At the rev-vdW-DF2 level, the band of the C-H stretch of CH3 bonded to N (the lower in wavenumber of 2 such; one mode per cell) at the reacting site after the step SiMe3(NMe2) → SiMe3* + NMe2* on Ru(0001), with a quarter layer of O in hcp hollows (2×2) (1.0 nm² cell) (remark: not checked against measurements; the product may have lower forms) shows an infrared intensity (per cell, field normal to the surface) of 4.7 km/mol.

At the r2SCAN-D4/SMD//B3LYP-D4 level, Si–Si bond rupture in aqueous medium with F⁻ as the etching species (silicon represented by the cluster SiH(SiH₃)₂–SiH₃) (1 further explicit water, etchant at 1 mol/L, associative path) (remark: this method missed its lab check; with so few waters the barrier may be far off) shows a Gibbs energy barrier at 25 °C (largest rise from the reactants or any minimum reached first) of 79.1 kJ/mol and a log10 of the Eyring rate per bond in s⁻¹ (25 °C, 1 mol/L of etchant) of -1.1.

According to r2SCAN+rVV10, the etch step (*Si)SiF3 + Br2(g) → *SiBr + SiBrF3(g) (Br2 breaking the last Si-Si back bond; once the site has reacted with 2 F2) on Si(100)-(2×1):F with one F per dimer atom (1.18 nm² cell) (remark: its k-points omit Γ, so the gap may be too wide) has a highest occupied level of the slab (before the step, relative to vacuum) of -6.89 eV and a lowest unoccupied level of the slab (before the step, relative to vacuum) of -5.26 eV.

At the LC-ωPBE-D3(BJ)/SMD//B3LYP-D4 level, the aqueous cleavage of the Si-H bond of Si(SiH3)2F-H (a cluster model of silicon) by water (helped by H3PO4) (3 further explicit waters, etchant at 1 mol/L, associative path) (remark: this method missed its lab check) shows a Gibbs energy of the reactant complex relative to the separated reactants (25 °C) of 7.9 kJ/mol, a Gibbs energy of the first transition state relative to the separated reactants (Si-O forms, 25 °C) of 86.6 kJ/mol, a Gibbs energy of the first intermediate relative to the separated reactants (adduct, 25 °C) of 61.1 kJ/mol, a Gibbs energy of the second intermediate relative to the separated reactants (adduct, 25 °C) of 60.5 kJ/mol, a Gibbs energy of the third transition state relative to the separated reactants (Si-H breaks and H transfer, 25 °C) of 82.7 kJ/mol and a Gibbs energy of the product complex relative to the separated reactants (25 °C) of -45.8 kJ/mol.

According to HSE06-D3(BJ)//r2SCAN+rVV10, the reaction O-H* + SiH2(NEt2)2 → O-SiH2(NEt2)* + HNEt2 (first ligand exchange) on anatase TiO₂(001) with a terminal hydroxyl coverage of 4.7 OH/nm² (1.28 nm² cell) (remark: not checked against measurements) has a reaction energy (from the separated reactants to the separated products) of -1.22 eV, a reaction energy (from the separated reactants to the adsorbed products, before desorption) of -1.67 eV and a desorption energy of the gaseous product of 0.46 eV.

According to r2SCAN, the 12 non-hydroxyl O atoms (those within 4 Å of the defect) at interstitial H (charge +1; as a hydroxyl; nearest metals In at 2.6 Å, Ga at 2.7 Å, In at 2.7 Å, In at 2.8 Å and In at 2.8 Å) in a-InGaZnO (In:Ga:Zn = 3:1:1) (remark: not checked against measurements; a learned potential made the glass; without the cell's charged background, about 0.2 eV higher per unit of positive charge) has a mean initial-state O 1s binding-energy shift (relative to the same atoms without the defect) of 0.14 eV.

According to r2SCAN, Ag3Sn (space group Pmmn) (D0a structure, axes b < c < a, in tension along [001], other stresses relaxed) (remark: past the first instability in r2SCAN) has a transverse strain (along [100], at 17.5% tensile strain) of -3.5 %, a transverse strain (along [100], at 20% tensile strain) of -3.7 %, a transverse strain (along [100], at 22.5% tensile strain) of -4.1 %, a transverse strain (along [100], at 25% tensile strain) of -4.4 % and a transverse strain (along [100], at 27.5% tensile strain) of -4.6 %.

According to r2SCAN+rVV10, an isolated H atom on unsupported graphene with a DV defect (at the transition state for passing through) has a distance from the sheet's mid-plane of 1.17 Å, a Bader charge of H of 0.09 e, a magnetic moment in the PAW sphere of H of 0.02 μB, a shortest distance from the guest H to the sheet's C of 1.09 Å, a largest displacement of an atom of the sheet of 0.42 Å and a deformation energy of the sheet of 0.97 eV.